[r2SCAN+rVV10] Si(001)-2×1 with the top layer replaced by Ge, clean elsewhere, band of the antisymmetric Si-H stretch of SiH2 bonded to two Ge (one mode per cell) at the reacting site before the step SiH2* → SiH* + H* (bridging neighbouring atoms of two dimers in one row (Ge and Ge)), 2.4 nm² per periodic cell: harmonic frequency ω = 2180 cm-1, anharmonic wavenumber ν̃_anh (Morse approximation) = 2100 cm-1, harmonic wavenumber ν̃ of the deuterated analogue (D instead of H) = 1576 cm-1
[rev-vdW-DF2] solid In2(C5H9O2)2(C4H9)4 (C5H9O2 has SMILES [O-]CC1CCCO1, C4H9 has SMILES [CH2-]C(C)C), molecular crystal, space group P-1, 1 formula unit per primitive cell, hypothetical packing copied from the Al analogue: average length of the In–O bonds = 2.349 Å, average length of the In–C bonds = 2.185 Å, minimum intermolecular H–H distance = 2.12 Å, shortest intermolecular d(C···H) = 2.92 Å, shortest intermolecular d(O···H) = 2.80 Å
[PBE0-D3(BJ)//ωB97X-D3(BJ)] the gas-phase protolysis Ta(CH3O)4(OH) + H2O → Ta(CH3O)3(OH)2 + CH3OH (remark: the same calculation in ωB97M-V missed its lab check on activation energies; the saddle lies below the separated products): H(TS) − H(separated reactants) at 298 K on the singlet (S = 0) surface = -16.7 kJ mol⁻¹
[DFT-HSE06] cassiterite (SnO2), aluminum–tantalum defect pair (Al_Sn–Ta_Sn), charge +1, spin 1/2, about Cs symmetry, nucleus: O with 1 Al at 2.03 Å and 2 Sn at 2.21 to 2.25 Å, with the most spin: Fermi contact hyperfine coupling a_iso of ¹⁷O = -53.6 MHz, uniaxial hyperfine constant b of the oxygen-17 nucleus (A∥ = a + 2b) = -129 MHz, ¹⁷O NQCC = -13.0 MHz, asymmetry of the EFG tensor = 0.10, local spin population from Voronoi analysis = 0.874 electrons, spin-up minus spin-down s occupation in the atom's PAW sphere = 0.013 electrons